First-principles data

GGA-PBEsol predicts that ideal β-cristobalite germanium(IV) oxide (Fd-3m) (under biaxial strain of +1% in the (110) plane) has an avg. in-plane stress (+ = tension) of 1.702 GPa. GGA-PBEsol gives monoclinic ordered Hf1.5Zr1.5O (C2) (under biaxial strain of -1% in the (001) plane) a volume per atom of 16.8 Å³ per atom.